According to HSE06 hybrid DFT, Cd₂Zn₆Se₅STe₂ (Cm, No. 8) has a theoretical energy gap of 1.45 eV.
According to DFT (PBEsol), the (001) facet of RhAg₈ (I4/mmm, No. 139) (8.1 Å film) has a WF of 4.57 eV.
According to DFT (PBEsol), a neutral Hᵢ center in Ga₆Al₂NP₇ (Pm, No. 6) (32-atom cell) (remark: doubtful) has a total spin moment ms of the cell of 0.333 μ_B and a maximum site-projected spin moment of 0.033 μ_B.
At the PET-MAD-S 1.6 (machine-learned potential) level, the (010) facet of IrPtGe₂ (P2₁/m, No. 11) (3.7 Å film) shows an E_surf of 1.00 J/m2.
At the r2SCAN meta-GGA level, the (110) facet of Sb₂OS₂ (Cmc2₁, No. 36) (11.1 Å film) shows an EA of 4.01 eV.
At the SevenNet-l3i5 (machine-learned potential) level, WRh (P4/mmm, No. 123) shows a volume of 15.1 Å³/atom.
At the PET-OMat-S (machine-learned potential) level, a Pb_Na center in CsRbNa₂S₂ (P4mm, No. 99) (1 in 8) (remark: doubtful: it relaxed to a cell whose proportions differ from the given one's by over 8%) shows a ΔE_sub of 2.27 eV.
At the DFT (PBEsol) level, the (100) surface of MgMnSi (P4/nmm) (7.6 Å film) shows an average nearest-neighbour interatomic distance of 2.475 angstrom, a height difference between the highest and lowest nuclei in the film of 5.844 angstrom and a minimum distance between any two atoms of 2.331 angstrom.
According to MS-B86bl, a neutral V_Zr center (site 2 of 2) in Hf₂Zr₂MoC₅ (R3m, No. 160) (30-atom cell, from the pure elements) (remark: doubtful: it includes the strain energy of another functional's geometry) has an E_f of 9.19 eV.
According to HSE12, a free-standing 2D crystal of Hf₃TiTe₈ has an EA of 4.67 eV.
At the OFR2 level, a neutral Yᵢ center in Y₃Au₂Ga (P4/mmm, No. 123) (24-atom cell) shows a density of electronic states g(E) within roughly 0.4 eV on either side of the Fermi level of 0.606 states/eV per atom.
At the r2SCAN meta-GGA level, the (100) facet of Pt₅NiGeSi₂ (I-4m2, No. 119) (3.9 Å film) shows a WF of 4.94 eV.
At the MS1 level, Ti₃Si (Pm-3n, No. 223) (remark: doubtful: it includes the strain energy of another functional's geometry) shows a formation energy from the elements of -0.38 eV atom⁻¹.
At the revPBE0 level, As substituting for S (site 2 of 2) in Cu2B2S3Se (C2) (1 in 12) shows a theoretical energy gap between occupied and unoccupied states of 1.604 eV, a total spin moment ms of the cell of 1 μ_B and a maximum site-projected spin moment of 0.196 μ_B.
At the PET-OMat-S (machine-learned potential) level, an In_Cd center in Rb₂CaCdF₆ (Fm-3m, No. 225) (1 in 4) shows a ΔE_sub of 0.02 eV.
According to r2SCAN+SOC, a neutral Nb_Sc center in ScNb₂Rh₉ (P4/mmm, No. 123) (48-atom cell, from the pure elements) (remark: doubtful: it includes the strain energy of another functional's geometry) has an E_f of 0.14 eV.